formula	system	functional	remark	Pt 4f7/2 binding energy (referenced to the Fermi level, calibrated to one measured line) [eV]	XPS chemical shift of Pt 4f7/2 from the substrate component [eV]
bare Pt(111) surface	surface Pt atom (bonded to 9 Pt, and to F of the adsorbate; level with the adsorbate-free surface's top heavy atom; one of 2 alike) beside reacted ClF3 (split into ClF (on Pt) and 2 × F (on Pt)), 0.94 nm⁻² coverage	RPBE ΔSCF on r2SCAN+rVV10 geometries	its lab check passed, but had no case like this; other products may be lower	71.21	0.15